Calculated properties

LC-ωPBE-D3(BJ)/SMD//B3LYP-D4 predicts that the solution reaction H2O + Si(OH)3(OP(O)(OH)2) → H3PO4 + Si(OH)4 (solvent: water) (undissociated solutes at 1 mol L⁻¹ in pure water, no explicit solvent molecules) (remark: checked against only a few measurements) has a G(products) − G(reactants) at 25 °C of -5.6 kJ mol⁻¹. HSE06 on r²SCAN geometries gives the basal-plane full screw dislocation in hexagonal ZnO (P63mc, no. 186) (Burgers vector 1/3⟨11-20⟩, line along ⟨11-20⟩, core structure: shuffle set, in the middle of a six-membered ring, dipole array with cores 16 Å apart) (remark: this method missed its lab check) a topmost filled level measured from the top of the bulk valence band, at a bulk gap of 2.54 eV of 0.02 eV and a lowest unoccupied level relative to the bulk VBM (bulk band gap 2.54 eV) of 2.46 eV. r²SCAN+rVV10 predicts that the reaction MoO2Cl2 → MoO2Cl* + Cl* at a full inhibitor layer of acetylacetone (enol) (bound by Hacac → C5H7O2* + ½ H2; 2.4 per nm²) on clean Pt(111) (lateral cell area: 1.67 nm²) (remark: not checked against measurements; a higher saddle may lie on the way; an unconfirmed saddle; the inhibitors move aside, over an unknown barrier) has a transition-state energy relative to the separated reactants of -0.57 eV, a barrier height measured from the adsorbed state of 0.20 eV and an increase in TS energy caused by the inhibitor, relative to the uninhibited surface, each at its best site of 1.02 eV. optB88-vdW//r²SCAN+rVV10 predicts that the reaction [S]* + Ru(tmm)(CO)3 → [S]Ru(tmm)(CO)2* + CO (Ru(tmm)(CO)3 = tricarbonyl(trimethylenemethane)ruthenium) at a full inhibitor layer of benzenethiol (bound by PhSH → C6H5* + S* + ½ H2; 1.9 per nm²) on clean Ru(0001) (lateral cell area: 1.57 nm²) (remark: not checked against measurements; an unconfirmed saddle) has a transition-state energy relative to the separated reactants of 0.76 eV and a barrier height measured from the adsorbed state of 1.47 eV. HSE06 on r²SCAN geometries predicts that an In atom (bonded to 5 O; 3.97 Å from the defect) at an O vacancy (charge +2; the missing O was bonded to 1 Ga and 2 Zn; nearest metals Zn at 2.4 Å, Ga at 2.5 Å, Zn at 2.7 Å, Zn at 3.0 Å and Zn at 3.4 Å) in amorphous In-Ga-Zn oxide (In:Ga:Zn = 5:1:3) (remark: such values missed their lab check, which had only other elements; a learned potential made the glass; includes a lasting rearrangement of the glass) has a ¹¹⁵In quadrupolar coupling constant C_Q of 175 MHz. PBEsol gives the band of the N-H stretch of hydrogen-bonded NH bonded to two Si (one mode per cell) at the reacting site after the step N-HfCl3* + NH3 → N-HfCl2(NH2)* + HCl (earlier: HfCl4 binds at N-H and loses Cl as HCl) on β-Si3N4(0001) with 6.0 NH2 and 6.0 NH per nm² (1.5 nm² cell) (remark: the product may have lower forms) an average bond length for the stretching mode of 1.057 Å. PBE0-D3(BJ)//ωB97X-D3(BJ) gives the gas-phase dissociative ionization e⁻ + AsH(OMe) → AsH + OCH3⁺ (rearranged) + 2 e⁻ (remark: not checked against measurements) a thermochemical threshold E_th(0 K) of 10.03 eV. r2SCAN predicts that an O atom (bonded to 1 In, 1 Ga and 2 Zn; 3.95 Å from the defect) at interstitial H (charge -1; as a hydroxyl; nearest metals In at 2.5 Å, In at 2.6 Å, Zn at 2.6 Å, Zn at 2.8 Å and In at 2.9 Å) in amorphous 1:1:2 indium-gallium-zinc oxide (remark: such values missed their lab check; a learned potential made the glass; metals trap two of the electrons, and in HSE06 such forms are almost never as stable as charge +1) has a nuclear quadrupole coupling constant C_Q of ¹⁷O of 2.77 MHz and an asymmetry parameter η of the electric field gradient tensor of 0.67. r2SCAN gives the 11 O atoms (those within 4 Å of the defect) at an O vacancy (charge 0; the missing O was bonded to 1 In and 3 Zn; nearest metals Zn at 1.5 Å, Zn at 1.7 Å, Zn at 1.7 Å, Zn at 2.7 Å and In at 3.0 Å) in amorphous ternary oxide containing indium and zinc in a mole ratio of 1 to 1 (remark: not checked against measurements; a learned potential made the glass; it may ionize in a larger cell; includes a lasting rearrangement of the glass) an average defect-induced change in the initial-state O 1s binding energy of the same atoms of 0.00 eV. r²SCAN on r²SCAN+rVV10 geometries gives the reaction Si-O + HBr → Si-Br + H-O of one molecule with one Si-O bond in methylated silica glass (SiCOH) with equal numbers of methyl groups and Si atoms (simulation cell Si22C22O33H66) (for the bond with the lowest-energy transition state found) (remark: barely checked against measurements; the glass is a bond-switching model; probably about 0.2 eV too low, to judge by coupled cluster on molecules) an activation energy E_a from the lowest-energy pre-reaction state at the bond of 1.27 eV. HSE06 gives a substitutional nitrogen impurity (N_O) in amorphous InGaZnO4 (on the site of the oxygen atom that had bonds of 1.84, 1.96 and 2.19 Å to Ga, Zn and In, E_F at the bottom of the conduction band, with respect to ½N2 and ½O2) (remark: a learned potential made the glass; not checked against measurements, and a related check on crystals missed; a single hole may be bound too weakly; one site in one model) an E_f (q = 0) of 4.45 eV. harmonic transition-state theory on RPBE//rev-vdW-DF2 predicts that the elementary step C2H6_ad → 2 CH3_ad on Si-terminated CoSi2(111) (remark: only an estimate, as no saddle converged) has a log10 of the reverse reaction rate per site in s⁻¹ at unit coverages and 300 °C of -6.3 and a log10 of the reactive sticking probability at 300 °C of -22.5. CCSD(T)//ωB97X-D3(BJ) predicts that the ionizing collision of an electron with a free AlOCl molecule producing AlO + Cl⁺ + 2e (remark: not checked against measurements) has a thermochemical threshold E_th(0 K) of 17.30 eV. r²SCAN + Boltzmann transport with a constant mean free path gives La3Te4 (I-43d) (r2SCAN structure) (remark: not checked against measurements; without dispersion, so weakly bound layers or chains may lie too far apart) a [ρ(B) − ρ(0)]/ρ(0) (orbital, B ⊥ J, mean of three axes, Bλ = 100 T nm) of 0.70 %, a [ρ(B) − ρ(0)]/ρ(0) (orbital, B ⊥ J, mean of three axes, Bλ = 1000 T nm) of 15 %, an orbital Δρ/ρ (B ∥ I, three-axis average, Bℓ = 100 T nm) of 0.38 % and an orbital Δρ/ρ (B ∥ I, three-axis average, Bℓ = 1000 T nm) of 5.9 %. ωB97M-V//ωB97X-D3(BJ) gives gaseous SeI2 (name: selenium diiodide) (remark: not checked against measurements; spin-contaminated; probably a little low, as the bonds to iodine come out too short) an anion vertical electron detachment energy (VEDE) of 3.41 eV. HSE06-D3(BJ)//r²SCAN+rVV10 with a ωB97M-V cluster correction gives the reaction PH3(g) → PH2* + H* (dissociative adsorption) at two bonded surface atoms (bare Ge and bare Ge) on otherwise H-covered Ge(110) (1.36 nm² cell) (remark: r2SCAN+rVV10 missed its lab check on barriers) a ΔE‡ (from the adsorbed state) of 1.17 eV, a transition-state energy relative to the separated reactants of 0.27 eV and an activation energy of the reverse reaction of 2.00 eV.